First-principles data

## amorphous Ga-Zn mixed oxide with a molar Ga-to-Zn ratio of 2:1, O vacancy with one H 3.0 Å away (charge 0; as H on metal; the missing O was bonded to 2 Ga and 2 Zn; the metals nearest to the vacant site are Ga at 1.9 Å, Zn at 2.1 Å, Ga at 2.1 Å, Zn at 3.2 Å and Ga at 3.2 Å)
r²SCAN results
remark: not checked against measurements; a learned potential made the glass; this form is never the stable one in HSE06
rms width of the whole ESR spectrum from In, Ga and H hyperfine coupling: 92.5 mT
standard deviation of the full EPR spectrum due to In, Ga and H hyperfine splittings excluding the largest-contributing nucleus: 3.9 mT
spin participation ratio (as a fraction of a cell of about 170 atoms): 0.034

## silicon vacancy near the interface of HfO2/SiO2 on Si0.75Ge0.25(001) coherently strained to Si, Si0.75Ge0.25 side of interface 4 (lower (001) face, against SiO2), 3.1 Å deep, coordinated by 2 Ge + 2 Si
HSE results
remark: one site in one model; this method missed its lab check
A_iso(29Si) of the atom with the highest spin population, q = +1: -243.3 MHz

## bare Mo(110), one impact of a neutral 50 eV Ar atom, incident at 75° from the normal, on a line that passes 1.79 Å from Mo at the top and 1.24 Å from Mo at the top, slab at 0 K
r2SCAN molecular dynamics results
remark: one trajectory, not a mean
off-normal exit angle of the reflected Ar projectile: 77 degrees
total scattering angle of reflected Ar with respect to the incident beam direction: 28 degrees

## ordered Hf0.5Zr0.5O2 (space group Pc), Ta_Hf defect, polar o-phase, alternating Hf and Zr (001) layers, charge state -1, total spin S = 1, near-C1 point symmetry
r2SCAN on HSE06 geometries results
combined contribution of all hafnium atoms to the net spin magnetisation: 0.08 electrons
combined contribution of all oxygen atoms to the net spin magnetisation: 0.50 electrons
combined contribution of all tantalum atoms to the net spin magnetisation: 1.19 electrons
combined contribution of all zirconium atoms to the net spin magnetisation: 0.23 electrons